Computed values

According to GGA-PBEsol, orthorhombic Ga₅N₂P₂As in Imm2 (+2% uniaxial strain along [010]) has a me* of 0.07 m0.